tetragonal K2TlCl3 [No. 123]; DD-r²SCANH with spin-orbit coupling; DD-r2SCANH minimum direct gap minus fundamental gap: 0.78 eV
Cs3BP2 [C2/c]; DD-r²SCANH with spin-orbit coupling; DD-r2SCANH minimum direct gap minus fundamental gap: 0.06 eV
SrCeO3 [Pnma]; DD-r²SCANH with spin-orbit coupling; DD-r2SCANH minimum direct gap minus fundamental gap: 0.00 eV
tetragonal scheelite BiVO4 [I41/a]; DD-r²SCANH with spin-orbit coupling; DD-r2SCANH minimum direct gap minus fundamental gap: 0.09 eV
rhombohedral LuY(BO3)2 [No. 148]; DD-r²SCANH with spin-orbit coupling; DD-r2SCANH minimum direct gap minus fundamental gap: 0.23 eV
hexagonal sodium tin bromide [No. 173]; DD-r²SCANH with spin-orbit coupling; DD-r2SCANH minimum direct gap minus fundamental gap: 0.53 eV
delafossite CuAlO2 [R-3m]; DD-r²SCANH with spin-orbit coupling; DD-r2SCANH minimum direct gap minus fundamental gap: 0.51 eV
monoclinic KSiPTe [No. 9]; DD-r²SCANH with spin-orbit coupling; DD-r2SCANH minimum direct gap minus fundamental gap: 0.14 eV
ZrIrSb [F-43m]; DD-r²SCANH with spin-orbit coupling; DD-r2SCANH minimum direct gap minus fundamental gap: 0.46 eV
rhombohedral GaRhO3 [No. 160]; DD-r²SCANH with spin-orbit coupling; DD-r2SCANH minimum direct gap minus fundamental gap: 0.20 eV
orthorhombic NaCuHfSe3 [No. 63]; DD-r²SCANH with spin-orbit coupling; DD-r2SCANH minimum direct gap minus fundamental gap: 0.05 eV
KNa2Nb3O9 [P3c1]; DD-r²SCANH with spin-orbit coupling; DD-r2SCANH minimum direct gap minus fundamental gap: 0.00 eV